* diffusion of the pair of substitutional C and a vacancy on Si sites along the (113) twin boundary in C54 TiSi2, a, b, c in order of increasing length: RPBE (remark: not checked against measurements; may depend on the cell's width) segregation energy of the defect from the TiSi₂ lattice interior (negative = trapped at the boundary) -2.34 eV